Computed values

According to r²SCAN, Ni substituting for Rh (next to 4 Rh, 8 Ti and 2 V) in Ti6VRh5 (C2/m) (1 in 15) has a N(E) within ~0.4 eV of E_F of 0.842 states/eV per atom. At the r2SCAN0 level, Mo at the vanadium position (Mo_V) (4-fold site) in V4MgO10 (#2) (1 in 8) (remark: doubtful) shows a calculated widest DOS gap near the Fermi level E_F of 3.207 eV.